Calculated properties

Ir₂Nb₂Ca (space group #139), neutral Ir vacancy (V_Ir), 25-atom cell by HISS -> density of states within about 0.4 eV of the Fermi level 0.397 states/eV per atom
MoNb₅ (space group #123) by MACE-MPA-0 (machine-learned potential) -> lowest optical phonon at the zone centre (negative if imaginary) 52.37 cm⁻¹
zinc-blende indium bismuthide by HSE -> density of states within about 0.4 eV of the Fermi level 0.065 states/eV per atom
ordered Si₀.₅Ge₀.₅ (space group #91) by HISS -> theoretical smallest direct gap 1.202 eV
RuCuLiBr₆ (space group #146) by HSE -> largest spin moment on one atom 1.034 μB
NiMn₃Ba₄As₄N₂ (space group #1) by r²SCAN (remark: doubtful) -> magnetic moment 0.8 μB per atom
VTaHfC₂ (space group #160) by optB88-vdW -> density of states within about 0.4 eV of the Fermi level 0.453 states/eV per atom
orthorhombic CuSrO₂, H replacing O (H_O) (3-fold site), 1 in 16 by PBEsol+DMFT -> largest lasting moment of a d shell in the paramagnet 0.583 μB, largest instantaneous moment of a d shell 0.920 μB
YCa₂SrSe₄ (space group #10), neutral Ca vacancy (V_Ca) (site 2 of 2), 32-atom cell by AM05 -> density of states within about 0.4 eV of the Fermi level 0.208 states/eV per atom
Al₅Rh₂ (space group #194) by AM05 (remark: doubtful: it includes the strain energy of another functional's geometry) -> formation energy -0.7 eV per atom
AlCu₆ (space group #166), (11-20) face, 6.5 Å film by HISS -> theoretical band gap 0.0 eV
Pd₃IrNb₄Si₄ (space group #6), Mo replacing Nb (Mo_Nb) (site 3 of 4), 1 in 8 by GGA-PBEsol -> substitution energy 1.0 eV
AlHf₈ (space group #139) by r²SCAN -> volume 21 Å³ per atom
Fe₄MnW (space group #216) by N12 -> density of states within about 0.4 eV of the Fermi level 1.282 states/eV per atom, spin polarisation near the Fermi level -12.65 %, largest spin moment on one atom 2.829 μB
AlGaNAs (space group #31) by GGA-PBEsol -> lattice constant a 3.474 Å, lattice constant b 7.339 Å, lattice constant c 4.856 Å, density 4.979 g/cm³, mean distance to the nearest neighbour 2.054 Å, shortest distance between two atoms 1.921 Å
SnWS₃Se (space group #44), (110) face, 15.3 Å film by DFT-LDA -> work function 5.6 eV